compound  case  functional  remark  abs(E_vac(top face) − E_vac(bottom face)) [eV]
a free-standing (111) film of 5 cation layers cut from monoclinic (P21/c) Hf0.5Zr0.5O2  Hf and Zr in alternate planes, with 1 H2O taken up on each face per 49 Å² cell  r2SCAN on r2SCAN+rVV10 geometries  not checked against measurements; sensitive to the arrangement of H  0.03
free-standing (100) slab of tetragonal (P42/nmc) HfO2 with 8 cation layers  planes indexed using lattice constants 3.6, 3.6, 5.2 Å, surface oxygen replaced by NH, 1 on each face of the 37 Å² cell  r2SCAN+rVV10  not checked against measurements; the film left that phase as it relaxed, and what it became depends on the search; sensitive to the arrangement of H  0.00
isolated slab with 8 metal-atom layers built from bulk P21/c ZrO2 in the (110) orientation  with 1 NH in place of 1 O per face in a 39 Å² surface unit cell  LDA on r2SCAN+rVV10 geometries  not checked against measurements; sensitive to the arrangement of H  0.00